[DFT (r2SCAN)] Ag2SnTe2S [Cmc21]: magnetization M = 0.00 Bohr magnetons per atom